First-principles data

Sb₄S₃Te₃, ultrathin sheet by HSE06@PBE (remark: doubtful) -> ionisation energy 5.26 eV
In₆Se₅S in No. 8, ultrathin sheet, 2-layer by rev-vdW-DF2 (remark: doubtful) -> ionisation energy 5.93 eV